DFT results

Calculations on the Fe interstitial (Fe$_{i}$) in alpha-Al$_2$O$_3$ (charge -1, spin 1/2, about C1 symmetry, nucleus: Al with 4 O at 1.78 to 2.20 Å and 1 Fe at 2.14 Å, 2.14 Å from the atom with the most spin) with DD-PBE0 on HSE06 geometries (remark: this charge is never the stable one; the isotropic part lacks core polarization) yield an isotropic ²⁷Al hyperfine coupling a of -367 MHz and an axial ²⁷Al hyperfine coupling b (A∥ = a + 2b) of -8.64 MHz.